Computed values

Within PET-OMAD-S+D3(BJ) (machine-learned potential), Al2Ga3InSb6 [C222] is found to have an enthalpy of formation of -0.04 eV/atom.

HgMn3Se3Te [P3m1] was studied in GGA-PBEsol (remark: not the ground state), where its enthalpy of formation equals -0.12 eV/atom.

La2AsSe [R-3m] was studied in GGA-PBEsol, where its enthalpy of formation equals -1.83 eV/atom.

ZnCu2Ti3 [P4/mmm] was studied in PET-OMat-S (machine-learned potential), where its enthalpy of formation equals -0.10 eV/atom.

Within PET-MAD-S 1.6+D3(BJ) (machine-learned potential), Al2MgSe4 [R-3m] is found to have an enthalpy of formation of -1.14 eV/atom.

SrAuZn2Sn [Imm2] was studied in HSE06, where its enthalpy of formation equals -0.43 eV/atom.

InCdCrF6 [P312] was studied in GGA-PBEsol, where its enthalpy of formation equals -2.22 eV/atom.

FeNbTa [Imma] was studied in AM05 (remark: doubtful: it includes the strain energy of another functional's geometry), where its enthalpy of formation equals -0.02 eV/atom.

Within SevenNet-0 (machine-learned potential), NaLi2AgI4 [I-42m] is found to have an enthalpy of formation of -1.11 eV/atom.

NiRhLaCa [Amm2] was studied in PET-OMat-S (machine-learned potential), where its enthalpy of formation equals -0.41 eV/atom.

Ru4NbHfTi2 [P4/mmm] was studied in r2SCAN+D3(BJ), where its enthalpy of formation equals -0.69 eV/atom.

Within LDA, SnHgCu2Se2Te2 [Fmm2] is found to have an enthalpy of formation of -0.16 eV/atom.

NbSi5C4Ge2 [P3m1] was studied in SCAN (remark: doubtful: it includes the strain energy of another functional's geometry), where its enthalpy of formation equals 0.19 eV/atom.

RhZnInO4 [Imma] was studied in r2SCAN+rVV10, where its enthalpy of formation equals -1.48 eV/atom.

Y6N3S2O [C2/m] was studied in LDA (remark: doubtful: it includes the strain energy of another functional's geometry), where its enthalpy of formation equals -2.32 eV/atom.

Within TM, Ga4N2PAs [Pmm2] (remark: doubtful: the cell isn't fully relaxed) is found to have an enthalpy of formation of -0.18 eV/atom.